compound, system, theory, remark, log10 of the forward rate constant in s⁻¹ at 200 °C, log10 of the forward rate constant in s⁻¹ at 300 °C, log10 of the forward rate constant in s⁻¹ at 400 °C, "log10 of the site-normalized backward rate constant in s⁻¹ at unit coverages, 300 °C"
the reaction HI* → H* + I* on Rh(111) precovered with 1.9 (EtCp) per nm², 1.57 nm² cell, harmonic transition-state theory on optB88-vdW//rev-vdW-DF2, the same calculation in rev-vdW-DF2 missed its lab check on clean surfaces' barriers; the saddle is mainly another motion than the bond's breaking, 11.9, 12.1, 12.2, -4.6
Ni(CO)* → Ni* + CO* on the Al/Ni-terminated NiAl(110) surface with 4.3 Al(CH₃) nm⁻² preadsorbed, lateral cell area: 0.94 nm², harmonic transition-state theory on optB88-vdW//rev-vdW-DF2, "the same calculation in rev-vdW-DF2 missed its lab check on clean surfaces' barriers; the barrier may be too high, as the path starts above the reactants' lowest state", -6.6, -3.2, -0.8, 1.8